First-principles data

Crystal  Case  Theory  Remark  Result
HfF4(100)  ligand transfer F* + SiBr4 → Br* + SiFBr3, which hands Br to a top Hf atom (originally bonded to 6 F), 1.52 nm² cell  HSE06-D3(BJ)//r²SCAN+rVV10  not checked against measurements  adsorption energy before reaction (negative if bound) -0.63 eV; reaction energy (from the separated reactants to the adsorbed products, before desorption) -0.72 eV; reaction energy (from the separated reactants to the separated products, in the surface's lowest form found) -0.28 eV
H-terminated Si(110) (one H per surface Si atom)  etch step (*Si)(*SiH)Si(OH)2 + HF(g) → (*Si)SiF(OH)2 + *SiH2 (HF breaking the Si-Si chain bond; once the site has reacted with 1 H2O), simulation cell of 1.25 nm²  HSE06-D3(BJ)//r²SCAN+rVV10  not checked against measurements  adsorption energy before reaction (negative if bound) -0.53 eV; reaction energy (from the separated reactants to the product) -0.46 eV; reaction energy (from the separated reactants to the product, at the best site found) -0.71 eV
β-Si3N4(0001) surface with 6.0 NH2/nm² and 6.0 NH/nm²  reaction Co(CO)3(NO) → Co(CO)2(NO)* + CO (neutral ligand's displacement), A = 1.50 nm² per surface cell  RPBE//r²SCAN+rVV10  not checked against measurements  adsorption energy before reaction (negative if bound) 0.25 eV; reaction energy (from the separated reactants to the separated products) 0.87 eV; reaction energy (from the separated reactants to the adsorbed products, before desorption) 1.03 eV; desorption energy of the gaseous product -0.17 eV
hydroxylated α-Al2O3(0001) surface bearing 15.3 bridging OH per nm²  reaction O-H* + BEt3 → O-BEt2* + C2H6 (first ligand exchange), in-plane supercell area of 1.37 nm²  r²SCAN+rVV10  not checked against measurements  adsorption energy before reaction (negative if bound) -0.80 eV; reaction energy (from the separated reactants to the separated products, at the best site found) -1.31 eV
pristine monoclinic HfO2(001)  etch step CH2F2(g) → CH2F (on 1 Hf and 1 O) + F (on 2 Hf), with the surface's Hf-O parted (CH2F2 breaking its C-F bond), surface area of 1.06 nm² per cell  HSE06-D3(BJ)//r²SCAN+rVV10  not checked against measurements; the surface is metastable, as it has a lower form  adsorption energy before reaction (negative if bound) -0.66 eV; reaction energy (from the separated reactants to the product) -3.33 eV
hydroxylated bixbyite In2O3(111), with 3.4 bridging OH per nm²  reaction O-H* + GaCl3 → O-GaCl2* + HCl (first ligand exchange), 1.78 nm² cell  ωB97M-V//r²SCAN+rVV10  not checked against measurements  adsorption energy before reaction (negative if bound) -2.73 eV
amorphous SiO2 (4.1 F nm⁻²)  ligand transfer F* + Si(CH3)3(NMe2) → NMe2* + SiF(CH3)3, which hands NMe2 to a top Si atom (originally bonded to 3 O and 1 F), surface area of 1.45 nm² per cell  r²SCAN+rVV10  not checked against measurements; one patch of a glass that a learned potential made; the surface is metastable, as it has a lower form  adsorption energy before reaction (negative if bound) -0.55 eV; reaction energy (from the separated reactants to the separated products) -0.36 eV; reaction energy (from the separated reactants to the adsorbed products, before desorption) -0.56 eV; desorption energy of the gaseous product 0.20 eV
amorphous-state HfOF2  ligand transfer F* + BCl3 → Cl* + BFCl2, which hands Cl to a top Hf atom (originally bonded to 6 F), surface area of 1.39 nm² per cell  r²SCAN+rVV10  not checked against measurements; one site of one small amorphous model  adsorption energy before reaction (negative if bound) -0.69 eV; reaction energy (from the separated reactants to the separated products) -0.34 eV; reaction energy (from the separated reactants to the adsorbed products, before desorption) -0.70 eV; desorption energy of the gaseous product 0.36 eV
clean AlAs(110) surface  reaction GaCl3(g) → GaCl2* + Cl* (dissociative adsorption; GaCl2 goes to the As atom and Cl to the Al atom) at two bonded surface atoms (bare Al and bare As), in-plane supercell area of 1.36 nm²  r²SCAN+rVV10  not checked against measurements  adsorption energy before reaction (negative if bound) -2.78 eV
clean InAs(110) surface  reaction Zn(CH3)2(g) → ZnCH3* + CH3* (dissociative adsorption; ZnCH3 goes to the As atom and CH3 to the In atom) at two bonded surface atoms (bare In and bare As), A = 1.57 nm² per surface cell  ωB97M-V//r²SCAN+rVV10  not checked against measurements  adsorption energy before reaction (negative if bound) -0.86 eV; reaction energy (from the separated reactants to the product) -1.17 eV
MgF2(110)  ligand transfer F* + TiCl4 → Cl* + TiFCl3, which hands Cl to a top Mg atom (originally bonded to 5 F), 1.58 nm² cell  r²SCAN+rVV10  not checked against measurements  adsorption energy before reaction (negative if bound) -1.47 eV
clean GaN(000-1)-2×2 with Ga adatoms  reaction SiH2Cl2(g) → SiH2Cl* + Cl* (dissociative adsorption; SiH2Cl goes to the N rest atom and Cl to the Ga adatom) at an adatom and the nearest rest atom (bare Ga and bare N), 1.05 nm² cell  RPBE//r²SCAN+rVV10  not checked against measurements  adsorption energy before reaction (negative if bound) 0.02 eV; reaction energy (from the separated reactants to the product) -2.37 eV
fluorinated m-ZrO2(-111) with 18.0 F/nm²  ligand transfer F* + BBr3 → Br* + BFBr2, which hands Br to a top Zr atom (originally bonded to 5 F and 3 O), surface area of 1.33 nm² per cell  ωB97M-V//r²SCAN+rVV10  not checked against measurements; the starting site has a lower form; the surface is metastable, as it has a lower form  adsorption energy before reaction (negative if bound) -0.53 eV; reaction energy (from the separated reactants to the separated products) -0.28 eV; reaction energy (from the separated reactants to the adsorbed products, before desorption) -0.26 eV
α-AlF3(01-12), five-coordinated site  ligand transfer F* + Hacac → acac* + HF, which hands acac to a top Al atom (originally bonded to 5 F), surface area of 1.92 nm² per cell  ωB97M-V//r²SCAN+rVV10  not checked against measurements  adsorption energy before reaction (negative if bound) -2.38 eV; reaction energy (from the separated reactants to the separated products) -1.32 eV
clean GaAs(110) surface  reaction Ga(CH3)3(g) → Ga(CH3)2* + CH3* (dissociative adsorption; Ga(CH3)2 goes to the Sb atom and CH3 to the Ga atom) at two bonded surface atoms (bare Ga and bare Sb), A = 1.35 nm² per surface cell  ωB97M-V//r²SCAN+rVV10  not checked against measurements  adsorption energy before reaction (negative if bound) -0.86 eV; reaction energy (from the separated reactants to the product) -1.28 eV
zinc-blende-structure ZnS(110) with one H2S on each top Zn, two intact for every one split into SH and H  reaction S-H* + TiCl4 → S-TiCl3* + HCl (first ligand exchange), A = 1.22 nm² per surface cell  HSE06-D3(BJ)//r²SCAN+rVV10  not checked against measurements; the reference surface relaxed to a lower form  adsorption energy before reaction (negative if bound) -0.82 eV; reaction energy (from the separated reactants to the separated products) -0.10 eV; reaction energy (from the separated reactants to the separated products, at the best site found) -0.31 eV; reaction energy (from the separated reactants to the adsorbed products, before desorption) -0.49 eV; desorption energy of the gaseous product 0.39 eV
hydrogen-covered InN(000-1)  reaction AlCl3(g) + H* → AlCl2* + HCl(g) (exchange with a surface group; the molecule's Cl atom bonds to the surface group's H atom, and the rest of the molecule stays on the surface) at a surface N atom, 0.75 ML H coverage, 1.30 nm² surface cell  HSE06-D3(BJ)//r²SCAN+rVV10  not checked against measurements  adsorption energy before reaction (negative if bound) -4.10 eV; reaction energy (from the separated reactants to the separated products) -0.70 eV; reaction energy (from the separated reactants to the adsorbed products, before desorption) -1.13 eV; desorption energy of the gaseous product 0.43 eV
clean (111) surface of germanium in its 2×2 adatom reconstruction  reaction Si2Cl6(g) → SiCl3* + SiCl3* (dissociative adsorption; SiCl3 goes to the Ge rest atom and SiCl3 to the Ge adatom) at an adatom and the nearest rest atom (bare Ge and bare Ge), A = 1.66 nm² per surface cell  r²SCAN+rVV10  not checked against measurements  adsorption energy before reaction (negative if bound) -0.52 eV; reaction energy (from the separated reactants to the product) -1.71 eV
clean (001) surface of anatase TiO2  etch step *TiF2 + HF(g) → *TiF2-F + H (on 1 F) (HF splitting its H-F bond; once the site has reacted with 2 HF), surface area of 1.28 nm² per cell  HSE06-D3(BJ)//r²SCAN+rVV10  not checked against measurements; the surface is metastable, as it has a lower form  adsorption energy before reaction (negative if bound) -0.72 eV
AlN(11-20), otherwise clean  reaction N2H4(g) + H* → N2H3* + H2(g) (exchange with a surface group; the molecule's H atom bonds to the surface group's H atom, and the rest of the molecule stays on the surface) at a surface Al atom, in-plane supercell area of 1.07 nm²  RPBE//r²SCAN+rVV10  not checked against measurements  adsorption energy before reaction (negative if bound) -1.46 eV; reaction energy (from the separated reactants to the separated products) -0.77 eV; reaction energy (from the separated reactants to the adsorbed products, before desorption) -0.75 eV; desorption energy of the gaseous product -0.02 eV
clean InP(001)-(2×4) mixed-dimer reconstruction  reaction As(CH3)3(g) → As(CH3)2* + CH3* (dissociative adsorption; As(CH3)2 goes to the P atom and CH3 to the In atom) at the two atoms of one dimer (bare In and bare P), in-plane supercell area of 2.77 nm²  HSE06-D3(BJ)//r²SCAN+rVV10  not checked against measurements  adsorption energy before reaction (negative if bound) -1.04 eV; reaction energy (from the separated reactants to the product) -1.10 eV
clean GaSb(110) surface  reaction NH3(g) → NH2* + H* (dissociative adsorption; NH2 goes to the Ga atom and H to the Sb atom) at two bonded surface atoms (bare Ga and bare Sb), A = 1.58 nm² per surface cell  ωB97M-V//r²SCAN+rVV10  not checked against measurements  adsorption energy before reaction (negative if bound) -1.23 eV; reaction energy (from the separated reactants to the product) 0.23 eV
five-coordinate site of ScF3(100)  ligand transfer F* + BCl3 → Cl* + BFCl2, which hands Cl to a top Sc atom (originally bonded to 5 F; already with 2 Cl in place of as many F), surface area of 1.62 nm² per cell  HSE06-D3(BJ)//r²SCAN+rVV10  not checked against measurements  adsorption energy before reaction (negative if bound) -1.27 eV
β-ZrF4(-111) surface  ligand transfer F* + CCl4 → Cl* + CFCl3, which hands Cl to a top Zr atom (originally bonded to 6 F), surface area of 1.80 nm² per cell  rev-vdW-DF2//r²SCAN+rVV10  not checked against measurements  adsorption energy before reaction (negative if bound) -0.42 eV; reaction energy (from the separated reactants to the separated products) 0.12 eV; reaction energy (from the separated reactants to the adsorbed products, before desorption) -0.25 eV; desorption energy of the gaseous product 0.37 eV